interstitial H in amorphous In2O3 (in cells of 150 atoms) (150-atom supercell, sample 2) was studied in r2SCAN + transition-state theory (remark: a learned potential made the glass; not checked against measurements), where its ratio of the proton's diffusivity to the deuteron's (at 100 °C) equals 1.5, its ratio of the proton's diffusivity to the deuteron's (at 200 °C) equals 1.4, its ratio of the proton's diffusivity to the deuteron's (at 300 °C) equals 1.4 and its ratio of the proton's diffusivity to the deuteron's (at 400 °C) equals 1.3.